formula  space group  system  theory  result
TiSn2S6  P-3m1  +1.6% biaxial strain in the (0001) plane  CHGNet 0.3.0+D3(BJ) (machine-learned potential)  energy relative to the unstrained structure 3.440 meV atom⁻¹; average in-plane stress (tensile positive) 1.700 GPa
Cs4PbSnSe6  Cm  +3% equibiaxial strain in (001)  DFT (LDA)  energy relative to the unstrained structure 5.437 meV atom⁻¹; average in-plane stress (tensile positive) 0.734 GPa
Mo6GaAs  Pm-3  -2% equibiaxial strain in (001)  PET-MAD-S 1.6 (machine-learned potential)  energy relative to the unstrained structure 17.64 meV atom⁻¹; average in-plane stress (tensile positive) -9.964 GPa
Ge5SiN8  I-4  strained +6.75% in shear between [100] and [001]  MACE-MPA-0 (machine-learned potential)  energy relative to the unstrained structure 21.38 meV atom⁻¹; tangential stress 8.950 GPa